Simulation summary

compound & symmetry & method & result \\
\hline
Mg$_2$K$_2$AsP & #99 & r2SCAN+rVV10 & electron density of states mass 0.21 m_e; effective density of conduction states at 300 K 2.4e+18 per cm³; distance to the next conduction band 0.33 eV; hole mass 0.86 m_e; hole density of states mass 3.1 m_e; effective density of valence states at 300 K 1.4e+20 per cm³ \\
MgNb2V2O8 & C2 & r2SCAN+U & electron effective mass 9.40 m_e \\
PdS$_2$O$_8$ & #12 & r2SCAN+rVV10 & shear modulus 11.9 GPa; Young's modulus 30.4 GPa; Poisson ratio 0.27; density 3.54 g/cm³; hydrostatic bulk modulus 16.4 GPa; universal anisotropy index 7.1 \\
NpCdF$_6$ & #148 & r2SCAN shifted to the HSE06 gap & refractive index at long wavelengths 1.49; electronic permittivity 2.21; refractive index at 589 nm 1.50; birefringence at long wavelengths 0.012; birefringence at 589 nm 0.012; Abbe number 70 \\